DFT results

hybrid DFT (HSE06) gives trigonal CdSnSe (P3m1) a density of electronic states g(E) within roughly 0.4 eV on either side of the Fermi level of 0.292 states/eV per atom.